DFT results

Compound	Symmetry	Method	Remark	Result
Br2Cl2InO4Sc3	No. 42	SCAN+rVV10	doubtful: it includes the strain energy of another functional's geometry	energy of mixing from Sc2O2ClBr and In2O2ClBr in the Pmm2 structure 18.75 meV/atom
Br2Cl2In3O4Sc	No. 42	r2SCAN+rVV10	doubtful: it includes the strain energy of another functional's geometry	energy of mixing from Sc2O2ClBr and In2O2ClBr in the Pmm2 structure 18.96 meV/atom
BrClInO2Sc	No. 25	DFT (LDA)	-	energy of mixing from Sc2O2ClBr and In2O2ClBr in the Pmm2 structure 42.23 meV/atom; highest zone-centre vibration of the computed cell 618.1 cm⁻¹